Simulation summary

formula, space group, case, functional, remark, isotropic ⁶⁹Ga hyperfine coupling a [MHz], axial ⁶⁹Ga hyperfine coupling b (A∥ = a + 2b) [MHz]
beta-Ga2O3, C2/m, "Ir on Ga's site, charge +2, spin 1, on the Ga site with 6 O at a mean 2.00 Å, about Cs symmetry, nucleus: Ga with 6 O at 1.90 to 2.21 Å, 3.17 Å from the atom with the most spin, mean of 2 alike", HSE06, the isotropic part lacks core polarization, 14.1, 1.51
zinc-blende GaAs, F-43m, "As on Ga's site next to Sn on Ga's site, charge 0, spin 1/2, about Cs symmetry, nucleus: Ga with 4 As at 2.45 to 2.46 Å, 8.1 Å from the atom with the most spin, mean of 2 alike", DD-PBE0 on HSE06 geometries, the isotropic part lacks core polarization, 53.2, 0.83
zinc-blende GaP, F-43m, "S on P's site next to a vacancy of Ga, charge 0, spin 1, about C3v symmetry, nucleus: Ga with 4 P at 2.36 Å, 4.59 Å from the atom with the most spin, mean of 6 alike", PBEsol on HSE06 geometries, the isotropic part lacks core polarization, -4.17, -0.14
GaN (gallium nitride), -, "Fe-Zn pair (Fe_{Ga}–Zn_{Ga}), charge -1, spin 5/2, about Cs symmetry, nucleus: Ga with 4 N at 1.91 to 1.96 Å, 3.16 Å from the atom with the most spin, mean of 2 alike", DD-PBE0 on HSE06 geometries, the isotropic part lacks core polarization, 9.68, 1.40
InGaZnO₄ (IGZO), "P2/m, monoclinic", "N-N pair (N_{O}–N_{O}), Ga and Zn ordered in rows, charge -1, spin 1/2, on the O site with 2 Ga and 2 Zn at a mean 2.03 Å and the O site with 2 Ga and 2 Zn at a mean 2.03 Å, about C1 symmetry, nucleus: Ga with 4 O at 1.87 to 2.19 Å and 1 N at 1.91 Å, 1.91 Å from the atom with the most spin", PBEsol on HSE06 geometries, the isotropic part lacks core polarization, -113, 1.38
AlN (aluminum nitride), -, "Ga-Zr pair (Ga_{Al}–Zr_{Al}), charge 0, spin 1/2, about Cs symmetry, nucleus: Ga with 4 N at 1.92 to 1.96 Å, part of the defect, 3.32 Å from the atom with the most spin", HSE06, the isotropic part lacks core polarization, 102, 4.29
HfZrO₄ (HZO), "Pc, monoclinic", "Ga-H pair (Ga_{Hf}–Hᵢ), polar orthorhombic phase, Hf and Zr in alternate (001) planes, charge -1, spin 1/2, about C1 symmetry, nucleus: Ga with 3 O at 1.87 to 1.99 Å and 1 H at 1.90 Å, part of the defect and with the most spin", HSE06, this charge is never the stable one; the isotropic part lacks core polarization, 4679, 78.3